HSE06 hybrid DFT gives a pair made of lithium replacing gallium and manganese replacing gallium (Li_Ga–Mn_Ga) in GaN (charge 0, spin 1, about Cs symmetry, nucleus: Ga with 4 N at 1.92 to 2.00 Å, 3.18 Å from the atom with the most spin, mean of 2 alike) (remark: the isotropic part lacks core polarization) a gallium-69 contact hyperfine constant of 35.1 MHz and an axial hyperfine coupling constant b of ⁶⁹Ga (with A∥ = a + 2b) of 2.07 MHz.